Computed values

formula, symmetry, theory, result
tetragonal Cs2CoI5, "I4mm, no. 107", r2SCAN+U+rVV10 shifted to the HSE06 gap, RI at 589 nm (polarization ⊥ c) 1.80; index of refraction along c at a wavelength of 589 nm 1.82
monoclinic Li2MgRhO4, "P2/m, no. 10", r2SCAN, interband contribution to ε_2 at 3 eV 2.2; interband contribution to ε_2 at 5 eV 5.7
monoclinic In2Al, "C2/c, no. 15", r2SCAN, number of electrons in occupied 5s states per In atom 1.3; normalized first moment of the occupied In 5s projected density of states about E_F -4.53 eV; number of electrons in occupied 5p states per In atom 1.7; normalized first moment of the occupied In 5p projected density of states about E_F -3.64 eV; number of electrons in occupied 3p states per Al atom 2.1; normalized first moment of the occupied Al 3p projected density of states about E_F -4.14 eV
orthorhombic FrLuHgS3, "Cmcm, no. 63", r2SCAN+rVV10, n-type DOS effective mass 0.33 m₀; conduction-band effective DOS at room temperature 4.9e+18 cm^-3; gap to the next-higher conduction band 0.82 eV; effective mass of a hole (m*_h) 0.93 m₀; valence-band density-of-states effective mass 1.6 m₀; valence band effective density of states N_v at room temperature 5.3e+19 cm^-3